Computed values

Crystal & System & Functional & Remark & Hydrogen binding energy with respect to interstitial H 5.0 Å into amorphous InGaZnO4 (positive = bound), Fermi level in the middle of the amorphous InGaZnO4 band gap [eV] \\
\hline
H-decorated O vacancy near the interface of amorphous SiO2 on amorphous InGaZnO4 (interface model 2) & 1.3 Å into the amorphous InGaZnO4 from interface 2 & HSE06 & one site in one model; a lower structure may be missing; the passivant doesn't stay bonded at the defect; binding against interstitial H probably comes from the glass's unlike sites, not an attraction; its depth differs with its charge; not checked against measurements & 0.86 \\